Simulation summary

compound & symmetry & system & experiment & functional & E$_{vac}$ − E$_F$ [eV] \\
\hline
AcThB2C2 & C2/m & (100) surface & - & r²SCAN & 2.46 \\
BaNiGa & Pnma & (101) surface, no spin & - & r²SCAN & 1.90 \\
Pa$_3$Sb & No. 221 & (111) slab & - & GGA-PBE & 3.40 \\
AgSe & No. 225 & (111) slab & - & r²SCAN & 5.57 \\
SrPtGe & No. 62 & (101) slab & - & GGA-PBE & 2.37 \\
ZrNiH & Cmcm & (150) surface, no spin & - & r²SCAN & 3.93 \\
CsSrAl$_5$Ge & No. 129 & (001) slab & - & r²SCAN+rVV10 & 1.78 \\
AcTe & No. 221 & (110) slab & - & r²SCAN+rVV10 & 2.36 \\
CaCu$_2$Si$_2$ & No. 139 & (112) slab & - & r²SCAN & 4.28 \\
NaHf2Pd2 & I4/mmm & (001) surface & - & r²SCAN & 2.14 \\
HfTiZnN & No. 63 & (010) slab & - & r²SCAN & 4.78 \\
BaPt & No. 221 & (210) slab & - & GGA-PBE & 2.23 \\
ThGeTe & P4/nmm & (001) surface & - & r²SCAN & 4.67 \\
Li$_2$Cu$_3$Ge & No. 166 & (0001) slab, alternative termination & - & r²SCAN & 3.76 \\
NaAlSi & P4/nmm & (001) surface & - & r²SCAN+rVV10 & 2.18 \\
gamma-Ga & - & (201) slab & Ga (Cmce): work function = 4.32 eV (polycrystal, photoelectric effect) & r²SCAN & 4.20 \\